DFT results

Q: What does r2SCAN meta-GGA give for a (114)-oriented surface of Pd<sub>5</sub>Au<sub>2</sub>Sb (I4/mmm)?
A: The electron work function is 4.97 eV.

Task: estimate the r2SCAN meta-GGA result for Sr<sub>2</sub>Ni<sub>9</sub>Sn (Cmmm).
Answer: crystal density 7.56 g cm⁻³, energy relative to competing phases 143 meV atom⁻¹, E<sub>coh</sub> per atom 4.11 eV per atom and DOS at the Fermi level 0.76 per eV per atom

Task: estimate the r2SCAN meta-GGA result for Mn<sub>3</sub>Zn<sub>11</sub> (Immm).
Answer: average volume per atom 14.7 Å3/atom

Q: What does r2SCAN meta-GGA give for Fe<sub>4</sub>Co<sub>5</sub>Ge (C2/m)?
A: The maximum magnetic moment on an individual atom is 3.13 μ_B, the saturation magnetic polarisation J<sub>s</sub> is 2.09 T, the unsigned degree of spin polarisation at E<sub>F</sub> is 19 % and the energy of the lowest non-ferromagnetic order relative to the ferromagnetic state is 161 meV per magnetic atom.

Q: What does r2SCAN meta-GGA give for Hf<sub>12</sub>Sn<sub>3</sub>MoO<sub>32</sub> (C2)?
A: The bulk elastic modulus is 197 GPa.

Q: What does RPA, on RPBE's structures give for a (211)-oriented surface of Hf<sub>2</sub>Si (I4/mcm) (sites: 1)?
A: The O adsorption energy (RPA) is -3.19 eV.

Q: What does r2SCAN meta-GGA give for ZnAl<sub>10</sub>O<sub>16</sub> (Cm)?
A: The enthalpy of formation is -3.13 eV per atom.

Task: estimate the r2SCAN meta-GGA result for Fe<sub>2</sub>Co<sub>3</sub>Ge (P-3m1).
Answer: crystal density 8.62 g cm⁻³, energy relative to competing phases 5 meV atom⁻¹, E<sub>coh</sub> per atom 4.77 eV per atom and DOS at the Fermi level 0.17 per eV per atom

Task: estimate the r²SCAN+rVV10 result for La<sub>4</sub>BiS<sub>3</sub> (I4/mmm).
Answer: computed band gap 0.00 eV

Task: estimate the r2SCAN meta-GGA result for CaBPO5 (P3121).
Answer: enthalpy of formation -2.87 eV per atom

Task: estimate the r²SCAN+rVV10 result for Cd5OS4 (I-4).
Answer: crystal density 5.13 g cm⁻³, energy relative to competing phases 44 meV atom⁻¹ and E<sub>coh</sub> per atom 3.03 eV per atom

Task: estimate the r²SCANh result for TlBi24Ga7O48 (Cm).
Answer: computed band gap 3.13 eV

Task: estimate the r2SCAN meta-GGA result for a (100)-oriented surface of ThCoSi<sub>3</sub> (I4mm) (spin-paired calculation).
Answer: electron work function 3.89 eV

Task: estimate the HSE06+D3 result for chalcopyrite CdSnAs2 (I-42d).
Answer: net magnetization 0.00 μ_B/atom

Task: estimate the RPBE result for a (11-20)-oriented surface of MgTi<sub>3</sub>Co<sub>4</sub> (R-3m).
Answer: RPBE molecular adsorption energy of N<sub>2</sub> -1.05 eV

Q: What does RPBE give for YPt<sub>2</sub>Ge (Pnma)?
A: The hydrogen adsorption energy calculated with the RPBE functional is -0.35 eV, the sulfur adsorption energy calculated with the RPBE functional is -1.638 eV and the ΔE_H* − ΔE_S* (RPBE) is 1.29 eV.

Task: estimate the r²SCAN+rVV10 result for ordered In<sub>0.25</sub>Al<sub>0.75</sub>Te (P6<sub>3</sub>mc).
Answer: average volume per atom 32.3 Å3/atom

Q: What does r²SCAN+rVV10 give for Ba<sub>5</sub>Y<sub>8</sub>Zn<sub>4</sub>O<sub>21</sub> (I4/m)?
A: The enthalpy of formation is -3.22 eV per atom.

Task: estimate the HSE06 hybrid DFT result for low quartz (SiO<sub>2</sub>).
Answer: computed band gap 7.78 eV
As measured, it has a band gap of 9.0 eV (quartz, approximate).

Q: What does HSE06 hybrid DFT give for Cu2SnTe3 (Cc)?
A: The computed band gap is 0.39 eV.

Task: estimate the r2SCAN meta-GGA result for a (012)-oriented surface of Nb<sub>2</sub>NiAs (P2<sub>1</sub>/m) (spin-paired calculation).
Answer: E<sub>surf</sub> 1.81 J m⁻²

Q: What does r2SCAN meta-GGA give for PdTl<sub>2</sub>As (R3m)?
A: The shear modulus μ is 10 GPa and the modulus of elasticity is 28 GPa.

Q: What does r2SCAN meta-GGA give for Ba<sub>2</sub>(O<sub>2</sub>)F<sub>2</sub> (C2/m)?
A: The enthalpy of formation is -3.12 eV per atom.

Task: estimate the r2SCAN meta-GGA result for Li<sub>2</sub>SrSnS<sub>4</sub> (I-42m).
Answer: enthalpy of formation -1.43 eV per atom